- Nb$_4$CrSi$_3$(101) in I4/mcm, slab thickness = 4.4 Å: HISS calculated band gap E$_g$ 0.00 eV
- SrFeGa$_4$ in Pmma, Si$_\text{Ga}$ center (4-fold site), site fraction 1/16: r2SCAN DOS near E$_F$ (about ±0.4 eV) 0.393 states/eV per atom, DOS spin polarization near E$_F$ -33.81 %, maximum local spin moment 2.000 Bohr magnetons
- MgZnPb6S8 in P-1: PET-OMAD-S (machine-learned potential) (remark: doubtful: the cell and its end members may not have kept one structure) mixing energy relative to MgPb$_3$S$_4$ and ZnPb$_3$S$_4$ in the C2/m structure 1.104 meV/atom
- Ag$_2$NiGaF$_8$(010) in Cmmm, slab thickness = 7.4 Å: r2SCAN+rVV10 (remark: doubtful: it includes the strain energy of another functional's geometry) specific surface energy 0.29 J m-2
- Pb$_2$STe(11$\bar{2}$0) in R3m, slab thickness = 8.5 Å: HSE06 specific surface energy 0.22 J m-2
- HfZr$_2$AlN in Cmcm: LDA (remark: doubtful: it includes the strain energy of another functional's geometry) mixing energy relative to Hf$_3$AlN and Zr$_3$AlN in the Cmcm structure 2.224 meV/atom
- MgZn3W4O16 in C2: PBEsol E$_{form}$ -2.13 eV atom⁻¹
- BaZnTiSe4 in P4/nbm: PBEsol hole eff. mass (directional harmonic avg.) 0.703 mₑ, Hill shear modulus 16.50 GPa, isotropic Young's modulus in the Voigt–Reuss–Hill (VRH) scheme 41.91 GPa, c$_{11}$ 53.42 GPa, c$_{12}$ 16.63 GPa
- BaSrCa2Au4In4 in C2/m: PBEsol calculated band gap E$_g$ 0.00 eV
- Mg$_4$VO$_5$ in I4/m: r2SCAN (remark: not the ground state) maximum local spin moment 2.360 Bohr magnetons
- Ba$_2$GaSn$_6$ in Fm$\bar{3}$m: r2SCAN cell parameter a 10.39 Å, mass density 6.260 g cm⁻³, avg. NN distance r$_{NN}$ 3.142 Å, minimum distance between any two atoms 2.984 Å
- Ba$_4$IrO$_6$ in R$\bar{3}$c, Cs$_\text{Ba}$ center (8-fold site), site fraction 1/16: PET-OMat-S (machine-learned potential) energy of substitution 2.75 eV
- CdI2-type ZrTe$_2$, Pb$_\text{Zr}$ center, 11.1% Pb substitution: LDA DOS near E$_F$ (about ±0.4 eV) 0.386 states/eV per atom
- Ba$_3$Sr$_2$Ca(100) in Cmmm, slab thickness = 6.6 Å: HSE06 (remark: doubtful) DOS near E$_F$ (about ±0.2 eV) 0.941 states/eV per atom
- ZrAu$_2$Al$_2$(100) in P4/nmm, slab thickness = 4.1 Å: HISS electron work function 4.18 eV
- BaIrIn4 in Pmma: LDA DOS near E$_F$ (about ±0.4 eV) 0.361 states/eV per atom
- Ta5Pt in C2/m, (110) surface, 6.3 Å film: PBEsol calculated band gap E$_g$ 0.00 eV
- Pb$_3$O$_4$ in Pbam, Zn$_\text{Pb}$ center (site 2 of 2), site fraction 1/12: r2SCAN+rVV10 energy of substitution 0.27 eV
- Ni$_4$Cu$_4$Zn(001) in I4/mmm, slab thickness = 3.6 Å: HSE06 (remark: doubtful: it includes the strain energy of another functional's geometry) specific surface energy 1.76 J m-2
- TiAgIn(100) in C2/m, slab thickness = 21.4 Å: PBEsol electron work function 4.16 eV
- MgScNi, (001) thin film, ca. 8 Å thick, in the ordered crystal's own setting, outermost Mg sites occupied by Cd: r2SCAN DOS near E$_F$ (about ±0.2 eV) 0.821 states/eV per atom
- Nb2Se in P4/nmm: r2SCAN+D3(BJ) DOS near E$_F$ (about ±0.4 eV) 0.562 states/eV per atom
- CrMnSe$_4$ in P2/m: r2SCAN DOS near E$_F$ (about ±0.2 eV) 0.327 states/eV per atom, DOS spin polarization near E$_F$ 49.43 %, maximum local spin moment 3.362 Bohr magnetons
- W$_4$MoS$_7$Se$_3$ in Cm, neutral W$_\text{i}$ center, 30-atom supercell, referenced to the pure elements: vdW-DF-cx (remark: doubtful: it includes the strain energy of another functional's geometry) formation enthalpy 4.10 eV
- CsInBr$_3$ in P$\bar{1}$, S$_\text{Br}$ center (site 1 of 3), site fraction 1/18: B1WC (remark: doubtful) calculated largest E$_g$ near the Fermi energy 1.412 eV
- Tl2HgSnTe4 in I-42m, (100) surface, 12.6 Å film: optB88-vdW ionization potential (IP) 5.32 eV
- MgLa$_2$Ga$_2$, (100) thin film, ca. 8 Å thick, in the ordered crystal's own setting, outermost Ga sites occupied by Al: PBEsol avg. NN distance r$_{NN}$ 2.920 Å, z$_{max}$ − z$_{min}$ of the atomic positions 6.106 Å, distance from a substituted site to the nearest host atom in the film 2.737 Å
- ZnO in R3m, neutral V$_\text{Zn}$ center (site 2 of 3), 24-site supercell, μ_O at the O-rich limit: HSE06 (remark: doubtful: it includes the strain energy of another functional's geometry) formation enthalpy 3.72 eV
- Rh5Co7 in P3m1, Ag substituting for Rh (site 4 of 5), 6.67% Ag: PBEsol DOS near E$_F$ (about ±0.4 eV) 1.207 states/eV per atom, DOS spin polarization near E$_F$ -14.54 %, net μ$_{spin}$ per cell 42.34 Bohr magnetons, maximum local spin moment 1.912 Bohr magnetons
- Ta$_4$N$_5$, (100) thin film, around 14 Å in thickness: PBEsol cell parameter a 4.259 Å, lattice parameter b 6.821 Å, avg. NN distance r$_{NN}$ 2.056 Å, z$_{max}$ − z$_{min}$ of the atomic positions 13.13 Å
- Ti2ZnN in P63/mmc, Ta substituting for Ti, 1 in 16: r2SCAN DOS near E$_F$ (about ±0.4 eV) 0.487 states/eV per atom
- GaB$_4$As$_4$Sb in I$\bar{4}$: PET-OMAD-S (machine-learned potential) Debye temperature derived from elastic moduli 497.6 K